First-principles data

ScAgGa (space group P-6m2) | DFT-LDA | volume: 17 Å³/atom